Formula, Symmetry, System, observed, Functional, Result
NbCoAl, "Amm2, no. 38", -, -, GGA-PBEsol, calculated band-gap energy 0.00 eV
CuAlO2, "P3m1, no. 156", -, "CuAlO2 (rhombohedral, R-3m): density 5.104 g/cm³ (X-ray)", GGA-PBE, volumetric mass density 4.440 g/cm^3; average nearest-neighbor distance 1.837 Å; a-axis lattice constant 3.077 Å; lattice parameter c 5.588 Å; Al-site bond length averaged over the 4 nearest neighbours 1.828 Å
HfV3Nb2N6, "P3m1, no. 156", -, -, MACE-MPA-0 (machine-learned potential), C44 111.2 GPa
WTaSe2Te2, "P3m1, no. 156", -, -, rev-vdW-DF2, D(E) averaged from about 0.4 eV below to about 0.4 eV above EF 0.424 states/eV per atom
CrMn2Ni3P3, "Amm2, no. 38", (010) in-plane biaxial strain of -1%, -, PET-OMat-S (machine-learned potential), volume 11.3 A^3/atom
ordered Hf0.5Zr0.5N, "P4/mmm, no. 123", -, -, rev-vdW-DF2, D(E) averaged from about 0.2 eV below to about 0.2 eV above EF 0.306 states/eV per atom; mean carrier speed at the Fermi energy 10.23 10⁵ m/s
Li2TaNbO6, "R-3, no. 148", uniaxial [11-20] strain of +1%, -, MACE-MPA-0 (machine-learned potential), strain energy per atom 0.748 meV/atom; stress along the uniaxial loading direction (positive for tension) 2.181 GPa
InGaAlN3, Cc, +0.8% uniaxial strain along [010], -, PET-OMAD-S (machine-learned potential), strain energy per atom 0.574 meV/atom; stress along the uniaxial loading direction (positive for tension) 1.853 GPa
tetragonal GeS2, "I-42d, no. 122", (110) in-plane biaxial strain of -1.5%, -, PBE+D3(BJ), CBM effective mass 0.69 m_0
Pt3Cu, "Pmmm, no. 47", uniaxial [001] strain of -1.2%, -, GGA-PBE, volume 14.7 A^3/atom
LTO La2NiO4, -, -, -, r²SCAN, "calculated gap between occupied and unoccupied bands at the sampled k-points (may overestimate the band gap, reported as 0 below 0.1 eV) 2.17 eV"
SrPtZn, "Ima2, no. 46", +1.6% biaxial (001) strain at constant perpendicular cell length, -, GGA-PBE, average nearest-neighbor distance 2.779 Å; minimum first-shell coordination distance d_min of Zn 2.585 Å; maximum first-shell Zn–neighbour separation r_max 2.849 Å